Simulation summary

Task: estimate the DFT (r2SCAN) result for the V_B-C_B associate in h-BN (space group P6_3/mmc, No. 194) (-2 charge state, lattice parameters fixed at experimental values) (remark: such values missed their lab check, which had only other elements).
Answer: B 1s binding energy shift relative to defect-free bulk in the initial-state approximation (single atom 2.1 Å from the defect centre) -1.65 eV, B 1s binding energy shift relative to defect-free bulk in the initial-state approximation (single atom 2.2 Å from the defect centre) -1.70 eV, B 1s binding energy shift relative to defect-free bulk in the initial-state approximation (single atom 2.5 Å from the defect centre) -1.81 eV, B 1s binding energy shift relative to defect-free bulk in the initial-state approximation (single atom 2.6 Å from the defect centre) -1.76 eV, B 1s binding energy shift from the defect-free crystal in the initial-state approximation, for one atom 2.8 Å from the defect centre (lower value of 2 site types at this distance) -2.82 eV and B 1s BE shift vs. defect-free bulk in the initial-state approximation (single atom 2.8 Å from the defect centre, higher-valued of 2 environments at this distance) -2.56 eV